First-principles data

HSE06 gives K2LiAgSe2 (P-4m2) (remark: doubtful: it includes the strain energy of another functional's geometry) an energy of mixing from KAgSe and KLiSe in the P4/nmm structure of -4.304 meV/atom.